Computed values

RPBE on rescaled r2SCAN geometries run on IrAl [Pm-3m], free-standing (110) nanofilm (thickness 1.06 nm), slab of 5 atomic layers, ordered F adlayer (7.9 atoms/nm²) on the top surface, 300 K, transport along [001] (remark: not checked against measurements) finished: G_ball/W = 9.27 G₀/nm, Sharvin conductance per unit area = 0.670 ×10¹⁵ S/m², ballistic conductance per unit area relative to bulk = 1.94, electrical conductivity normalized to the bulk value for the same constant relaxation time = 1.75, ballistic conductance normalised by that of the bare film for the same transport direction = 0.863
r2SCAN+rVV10 run on CO2 adsorption complex on clean Ni(111), undissociated, 1.20 molecules/nm² finished: net atoms-in-molecules (Bader) charge on the adsorbate = -0.87 e, adsorption-induced work function change = 0.46 eV, modulus of the adsorbate's Hirshfeld-projected spin magnetic moment = 0.03 μB
ωB97M-V//r2SCAN+rVV10 with a CCSD(T) cluster correction run on unrelaxed (coherent) Si0.75Ge0.25(001)-(2×1) layer with the in-plane lattice of Si, −1.0% strain, H-terminated surface, reaction H* + H* → H2(g) (recombinative desorption) at the two atoms of one dimer (Si-H and Ge-H), periodic surface cell, 2.36 nm² (remark: not checked against measurements; one random arrangement of the alloy; other bonds change too; the surface rearranged as it relaxed) finished: net reaction energy to the desorbed, separated products = 1.88 eV, energy change of reaction up to the adsorbed products = 1.82 eV, ΔE_des of the gaseous product = 0.06 eV
LAK on r2SCAN geometries run on amorphous phase of In-Ga-Zn-O with 10:1:1 cation stoichiometry, In atom (bonded to 5 O; 3.81 Å from the defect) at an O vacancy holding two H (charge 0; as two H on metals; the missing O was bonded to 3 In and 1 Zn; nearest metals In at 2.1 Å, In at 2.2 Å, Zn at 2.3 Å, In at 3.1 Å and In at 3.2 Å) (remark: such values missed their lab check, which had only other elements; a learned potential made the glass) finished: ¹¹⁵In quadrupole coupling C_Q (eQV_zz/h) = -135 MHz
transition-state theory on HSE06-D3(BJ)//r2SCAN+rVV10 run on non-crystalline Si3N4 with 4.3 surface NH2 and 4.3 surface NH per square nanometer, reaction [C6H5S]* + Mo(CO)6 → [C6H5S]Mo(CO)5* + CO at a full inhibitor layer of benzenethiol (bound by PhSH + NH2* → C6H5S* + NH3; 3.4 per nm²), 1.16 nm² supercell, gas pressure 10 Pa (remark: not checked against measurements; an unconfirmed saddle; its edge-sharing tetrahedra may be unusually reactive; one patch of a glass that a learned potential made; the slab has a lower form; with estimated vibrations) finished: Arrhenius activation energy of the surface reaction starting from the adsorbed state at 250 °C = 2.85 eV, log10(k/s⁻¹) from the adsorbed state at 250 °C = -15.2, log10 of the backward rate constant (s⁻¹) at 250 °C = 4.8, log10 of the probability of reaction per gas-surface collision at 250 °C = -27.9
ωB97M-V//r2SCAN+rVV10 run on fluorinated anatase TiO2(101) (10.3 F nm⁻²), reaction TiCl2* + F* + SiCl4(g) → TiCl3* + SiFCl3(g) at a top Ti atom (originally bonded to 4 O and 2 F), 1.16 nm^2 surface supercell (remark: not checked against measurements; a state may be metastable) finished: reaction energy ΔE for taking up the ligand = 1.01 eV
ωB97M-V//r2SCAN+rVV10 run on HNMe2 adsorbed on hydroxylated rutile SnO2(110), with 4.7 terminal OH and 4.7 bridging OH per nm², undissociated, 0.78 molecules/nm² (remark: not checked against measurements; depends on the slab's thickness) finished: adsorption energy (negative if bound) = -0.62 eV
LAK on r2SCAN geometries run on InGaZnO4 (amorphous), O atom (bonded to 1 Ga and 3 Zn; 2.95 Å from the defect) at an O vacancy (charge 0; the missing O was bonded to 1 In, 1 Ga and 2 Zn; nearest metals Zn at 1.5 Å, Ga at 2.0 Å, Zn at 2.3 Å, In at 2.9 Å and Ga at 3.3 Å) (remark: such values missed their lab check; a learned potential made the glass) finished: C_Q (e²qQ/h) of ¹⁷O = 2.46 MHz
r2SCAN meta-GGA run on interstitial H in amorphous In-Ga-Zn oxide (In:Ga:Zn = 2:1:2), 161-atom sample no. 6, Fermi level at the conduction band minimum, against ½H2 (remark: a learned potential made the glass; the activation energy is too high, to judge by measurements) finished: combined formation (lowest) and long-range migration energy, E_f + Eb, in the +1 charge state = 0.04 eV
rev-vdW-DF2 run on otherwise H-passivated (110) surface of Si, band of the scissor of SiH2 bonded to Cl and Si (one mode per cell) at the reacting site before the step SiH2Cl* → SiH* + HCl(g) (at two bonded surface atoms (Si-SiH2Cl and Si-H)), supercell cross-section 1.3 nm² (remark: not checked against measurements) finished: IR intensity per cell with the field normal to the surface = 4.0 km/mol
HSE06 on r2SCAN geometries run on amorphous phase of In-Ga-Zn-O with 3:1:2 cation stoichiometry, Ga atom (bonded to 5 O; to 4 O without the defect; 3.25 Å from the defect) at an O vacancy holding one H (charge -1; as H on metal; the missing O was bonded to 2 In and 2 Zn; nearest metals In at 1.3 Å, In at 1.7 Å, In at 2.8 Å, Zn at 3.8 Å and Ga at 3.8 Å) (remark: such values missed their lab check; a learned potential made the glass; metals trap two of the electrons, and in HSE06 such forms are almost never as stable as charge +1) finished: C_Q(⁷¹Ga) = -16.2 MHz
ωB97X-D3(BJ) run on gaseous IrO2Br, name: bromodioxoiridium finished: zero-point energy = 0.192 eV
r2SCAN meta-GGA run on monoclinic P21/c HfO2 doped with 6.25% Si on the cation sites, in-plane lattice fixed to the polar phase's (001) plane at 0% biaxial strain, most stable orientation of this phase, one Hf30Si2O64 special quasirandom structure (remark: not checked against measurements) finished: total energy relative to the ferroelectric orthorhombic (Pca2_1) film = -36.5 meV per formula unit
PBE0-D3(BJ) on r2SCAN+rVV10 geometries run on amorphous SiCN:H dielectric whose H atomic fraction is 21% (represented by Si46N32C26H28), reaction Si-N + H2O → Si-OH + H-N of one molecule with one Si-N bond, one representative 1.79 Å bond, attacked Si coordinated by 3 N and 1 C, leaving N by 3 Si at 116° and 120° to that bond (remark: the same calculation in r2SCAN+rVV10 missed its lab check on reaction energies; the glass is a bond-switching model; this glass's gap and easiest reactions may be those of defects; the attacked bond doesn't fully break) finished: E(product) − E(empty glass) − E(free molecule) = 0.43 eV
PBEsol + Boltzmann transport with a constant relaxation time run on Ni3Sn [P63/mmc], r2SCAN structure (remark: the same calculation in r2SCAN missed its lab check on Hall coefficients for a constant mean free path; the mean Hall coefficient's sign depends on the scattering that is assumed; so anisotropic that a polycrystal's value can lie far from the mean) finished: low-field Hall coefficient R0 for H ∥ a at T = 295 K = -0.017 ×10⁻¹⁰ m³/C, weak-field ordinary Hall constant at 295 K for a c-axis field (positive if hole-like) = -1.61 ×10⁻¹⁰ m³/C, low-field ordinary Hall constant at 295 K, averaged over field directions (positive if hole-like) = -0.549 ×10⁻¹⁰ m³/C
r2SCAN-D4//ωB97X-D3(BJ) run on reaction SiF2Br(g) + e⁻ → SiF2⁺(g) + Br⁻(g) + e⁻ (remark: not checked against measurements) finished: thermochemical reaction threshold ΔE(0 K) = 9.43 eV
transition-state theory with Eckart tunneling on ωB97M-V//ωB97X-D3(BJ) run on the gas-phase reaction MoOF4 + Si(NH2)(OSiH3)3 → Mo(OSi(OSiH3)3)(NH2)F4, second reactant: a molecular model of an amino group on oxide; surface modeled: silicon oxynitride (remark: not checked against measurements) finished: log10 P_rxn (per collision, T = 100 °C, high-pressure limit) = -19.8, log10 P_rxn (per collision, T = 200 °C, high-pressure limit) = -17.2, log10 P_rxn (per collision, T = 300 °C, high-pressure limit) = -15.4, log10 P_rxn (per collision, T = 400 °C, high-pressure limit) = -14.1
r2SCAN+rVV10 run on a free-standing (110) film of 6 cation layers cut from tetragonal (P42/nmc) HfO2, indexed on a 3.6 × 3.6 × 5.2 Å cell, at +1.5% biaxial strain, bare, held to its symmetry (remark: not checked against measurements) finished: bulk energy change from the unstrained monoclinic (P21/c) phase to the parent crystal at the slab's strain = 148.2 meV per cation
scalar-relativistic MP2 run on single gas-phase pair of neutral N and Tl atoms, pair energy minus the sum of the isolated-atom energies, lowest state found (remark: not checked against measurements; lacks spin-orbit coupling, which matters here) finished: two-body interaction energy at 1.4 Å separation = 7.277 eV, two-body interaction energy at 1.5 Å separation = 3.624 eV, two-body interaction energy at 1.6 Å separation = 1.615 eV, two-body interaction energy at 1.8 Å separation = -0.042 eV, two-body interaction energy at 2 Å separation = -0.943 eV
DFT (PBEsol) run on rutile TiO2 with 1 La for Ti and 1 Ta for Ti in 8 formula units, lowest arrangement found, stress-free, space group P1, the ideal rutile cell's axes a ≤ b, single domain at 0 K and fixed strain (remark: the same calculation in r2SCAN+rVV10 missed its lab check; the rutile cell is partly reconstructed; the cell is polar, so this may be a frozen ferroelectric's response; undoped rutile TiO2 comes out much too soft) finished: directionally averaged static relative permittivity εr = 33.2, total (electronic + ionic) dielectric constant along a = 28.1, static dielectric constant along b = 28.0, static relative permittivity along the c axis = 43.6
r2SCAN meta-GGA run on Ga on W's site in amorphous W2N, mean over sites (remark: not checked against measurements; a learned potential made the glass; some hops end in hardly any well; only 1 site gave a value; sites were chosen for an easy hop of the host's atom) finished: jump barrier into an adjacent tungsten vacancy = 2.01 eV, difference in vacancy-mediated diffusion activation energy from W self-diffusion, taken as barrier difference less vacancy binding energy = -0.92 eV
r2SCAN-D4//ωB97X-D3(BJ) run on SbOBr2 → SbBr2 + O (gas phase) (remark: not checked against measurements) finished: 0 K bond dissociation energy = 3.11 eV
CCSD(T)//ωB97X-D3(BJ) run on reaction AsFBr2(g) + e⁻ → AsFBr⁺(g) + Br(g) + 2e⁻ (remark: not checked against measurements) finished: thermochemical reaction threshold ΔE(0 K) = 11.29 eV
binary-encounter-Bethe (BEB) theory on Hartree-Fock orbitals with an ωB97M-V threshold run on gaseous CH2NH2, name: aminomethyl radical (remark: not checked against measurements) finished: total ionisation cross section σ_ion for 8 eV electrons = 0.130 Å², total ionisation cross section σ_ion for 10 eV electrons = 0.393 Å², total ionisation cross section σ_ion for 12 eV electrons = 0.635 Å², total ionisation cross section σ_ion for 15 eV electrons = 1.06 Å², total ionisation cross section σ_ion for 20 eV electrons = 2.08 Å², total ionisation cross section σ_ion for 30 eV electrons = 3.73 Å²
r2SCAN ΔSCF on r2SCAN+rVV10 geometries run on Si0.5Ge0.5(100)-2×1 with 1 ML of H (one on every dimer atom), F atom (in F2N; bonded to N; one of 2 alike) of reacted NF3 (split into F2N (on Ge) and F (on Si)), at a coverage of 0.82/nm² (remark: not checked against measurements; one random arrangement of the alloy; other products may be lower; less sure, as electrons probably drifted into a level that the hole pulls down) finished: ΔBE(F 1s) vs. F bonded to N in NF3(g) = -4.39 eV, final-state effect on the F 1s core-electron binding energy shift from F bonded to N in gaseous NF3 = -2.61 eV
rev-vdW-DF2 run on conversion of Ta(CH3)2(NH)Cl2* + H* to Ta(CH3)(NH)Cl2* + CH4* on the N termination of ε-TaN(10-11) (remark: a lower path, on which other bonds change too, may exist; a reactant or product has no intact minimum) finished: d(Ta–C) at the transition state for the bond being cleaved = 2.35 Å, length of the forming C-H bond in the transition state = 1.49 Å, modulus of the imaginary harmonic frequency of the transition structure on a rigid slab = 930 cm⁻¹, q_Bader(ads) at the TS = -0.77 e
HSE06 hybrid DFT run on Hf substituting for Te in free-standing monolayer 2H-MoTe2 finished: charge state with the lowest formation energy at midgap EF = 0.00 e, stable charge state, max. = 1 e, most negative stable charge state = -1 e
ωB97X-D3(BJ) run on gaseous AlH2(NMe3), name: dihydrido(trimethylamine)aluminium finished: center–ligand internuclear distance R(Al–H) = 1.613 Å, internuclear separation R(Al–N) = 2.070 Å, angle subtended at Al by two H atoms = 117 °, H–Al–N interatomic angle = 98 °
transition-state theory on rev-vdW-DF2//r2SCAN+rVV10 run on bare (0001) face of ruthenium, reaction Ru(tmm)(CO)3 → C7H5O3Ru* + H* (by C-H scission; Ru(tmm)(CO)3 = tricarbonyl(trimethylenemethane)ruthenium) at a full inhibitor layer of ethanethiol (bound by EtSH → C2H5S* + ½ H2; 6.3 per nm²), 1.57 nm² supercell, gas pressure 10 Pa (remark: not checked against measurements; a higher saddle may lie on the way; the inhibitors move aside, over an unknown barrier; with estimated vibrations) finished: Arrhenius activation energy of the surface reaction starting from the adsorbed state at 250 °C = 2.96 eV, log10(k/s⁻¹) from the adsorbed state at 250 °C = -16.1, log10 of the backward rate constant (s⁻¹) at 250 °C = 6.2, log10 of the probability of reaction per gas-surface collision at 250 °C = -32.0
r2SCAN-D4//ωB97X-D3(BJ) run on e + Y(OH)3 → OH + Y(OH)2+ + 2e (dissociative ionization, gas phase) (remark: not checked against measurements) finished: thermochemical reaction threshold ΔE(0 K) = 10.75 eV
transition-state theory on ωB97M-V//r2SCAN+rVV10 run on amorphous Al2O3 film surface with an areal OH density of 7.2/nm², dichlorodimethylsilane adsorbed, simulation cell cross-section 1.11 nm² (remark: not checked against measurements; one patch of a glass that a learned potential made; the slab has a lower form) finished: activation energy for molecular desorption from the Arrhenius equation at 250 °C = 0.84 eV, log10[k_des,mol (s⁻¹)] at 150 °C = 7.7, log10[k_des,mol (s⁻¹)] at 250 °C = 9.7, log10[k_des,mol (s⁻¹)] at 350 °C = 11.0, log10[k_des,mol (s⁻¹)] at 450 °C = 11.9
HSE06 on r2SCAN geometries run on amorphous phase of In-Ga-Zn-O with 5:1:3 cation stoichiometry, In atom (bonded to 5 O; 3.14 Å from the defect) at an O vacancy holding two H (charge +2; as one H on metal and a hydroxyl; the missing O was bonded to 3 In and 1 Zn; nearest metals In at 2.1 Å, In at 2.1 Å, In at 2.6 Å, Zn at 2.7 Å and In at 3.6 Å) (remark: such values missed their lab check, which had only other elements; a learned potential made the glass; includes a lasting rearrangement of the glass) finished: ¹¹⁵In quadrupole coupling C_Q (eQV_zz/h) = -217 MHz